gaseous Mo(CO)5(py)⁺, doublet, cation of: pentacarbonyl(pyridine)molybdenum by ωB97X-D3(BJ) -> ∠(C–Mo–N)_max 180 deg